Computed values

(100)-oriented TiRuSi surface [Pnma], 12.1 Å film by DFT-HSE06 => work function Φ 4.58 eV
PtCuAl2 [Fm-3m] by DFT (LDA) => electronic DOS in a window of about ±0.4 eV centered on the Fermi energy 0.212 states/eV per atom
(110)-oriented WPt4 surface [I4/m], 8.8 Å film by DFT-PBEsol => electronic DOS in a window of about ±0.2 eV centered on the Fermi energy 0.886 states/eV per atom
CeGaO3 [Pnma], (100) surface, 5.5 Å film by DFT-PBEsol => surface energy γ 1.02 J m⁻²
ScIrGa [Pnma] by DFT-PBEsol => electronic DOS in a window of about ±0.4 eV centered on the Fermi energy 0.527 states/eV per atom
Ag2CuAl2 [R3m], neutral Ag vacancy (next to 9 Ag and 3 Cu), 35-atom cell, from the pure elements by DFT-HSE06 (remark: doubtful: it includes the strain energy of another functional's geometry) => E_f 0.91 eV
MnNi5 [P-62m] by DFT-HSE06 => magnetic moment 1.29 μ_B/atom
GaAl3As2Sb2 [Pm] by PET-OMAD-S+D3(BJ) (machine-learned potential) => V/N 24.9 A^3/atom
Mn2ClI5 [Amm2] by r2SCAN+rVV10 => V/N 33.2 A^3/atom
BaPdZnAl [R3m], neutral Pd-on-Zn antisite, 32-atom cell by optB88-vdW => electronic DOS in a window of about ±0.4 eV centered on the Fermi energy 0.679 states/eV per atom
ZnCdIn2Ga2Se4Te4 [C2] by MS0 (remark: doubtful: it includes the strain energy of another functional's geometry) => heat of formation -0.48 eV/atom
Ta3NbRu6 [Amm2] by MACE-MPA-0 (machine-learned potential) => heat of formation -0.21 eV/atom
Fe4Co7Pt3 [P4mm] by PET-OMat-S (machine-learned potential) => heat of formation -0.05 eV/atom
SnGe4S2Se3 [R3m], neutral Se-on-Sn antisite defect, 40-atom cell, from the pure elements by DFT-HSE06 (remark: doubtful: it includes the strain energy of another functional's geometry) => E_f 1.77 eV
SrIrIn2, (001)-oriented slab, about 8 Å thick, with Cd for the outermost In by DFT-r2SCAN => work function Φ 3.65 eV
Pt2BiSbSe2 [Pm] by DFT-r2SCAN => computed energy gap 0.00 eV
(11-20)-oriented LiBa2AgP2 surface [P-6m2], 6.7 Å film by rev-vdW-DF2 => ionization potential 3.03 eV
NbRhCo2 [P4/mmm], Fe atom occupying a Rh lattice site, 1 in 8 by vdW-DF-cx (remark: doubtful: the cells may differ in a second way, such as a distortion that only some of them made, so their differences needn't come from the stated change) => electronic DOS in a window of about ±0.4 eV centered on the Fermi energy 1.040 states/eV per atom
Sc3AsTe2 [C2/c], neutral Te-on-Sc antisite defect (site 2 of 2), 36-atom cell by TM => electronic DOS in a window of about ±0.4 eV centered on the Fermi energy 0.477 states/eV per atom
ZrSnSe4 [Cmc21], sheet, 2 layers by PET-MAD-S 1.6+D3(BJ) (machine-learned potential) => cleaving energy 0.33 J m⁻²
Ta6VMo5C2N6 [P4mm], middle pair by rMS-RPBEl => electronic DOS in a window of about ±0.4 eV centered on the Fermi energy 0.442 states/eV per atom
Al3GaS4Se2 [Cm] by DFT-PBEsol => compression modulus 29 GPa
Co8Fe5RuNi2 [Fmm2] by HSE12s => magnetic moment 2.16 μ_B/atom
(100)-oriented Li2RuSnO6 surface [Pnn2], 4.9 Å film by DFT-r2SCAN => ionization potential 6.13 eV
Zn6S5Se [C222] by PET-OMAD-S (machine-learned potential) => compression modulus 73 GPa
Sr2NiO4 [I4/mmm] by DFT-HSE06 => computed energy gap 0.00 eV
WMoSTe3 [P3m1], Br atom occupying a S lattice site (next to 3 Mo), 1 in 6 by DFT-r2SCAN (remark: doubtful: it includes the strain energy of another functional's geometry) => ΔE_sub 0.80 eV
Ti6PdBi [Pm-3], Ge atom occupying a Bi lattice site, 1 in 4 by DFT-r2SCAN => electronic DOS in a window of about ±0.4 eV centered on the Fermi energy 1.042 states/eV per atom
Ca3PtZn8 [R-3m], Ag substituting for Zn (6-fold site), 1 in 32 by vdW-DF-cx (remark: doubtful: it includes the strain energy of another functional's geometry) => ΔE_sub 0.01 eV
(001)-oriented LuVO4 surface [P2/c], 7.6 Å film by r2SCAN-L => E_vac − E_CBM 4.80 eV
Y3GaS6 [Cmc21] by DFT-r2SCAN => unit cell dimension a 10.70 Å, cell length b 13.29 Å, lattice parameter c 6.451 Å
NiAlNO [P4/nmm] by GAM => electronic DOS in a window of about ±0.2 eV centered on the Fermi energy 0.476 states/eV per atom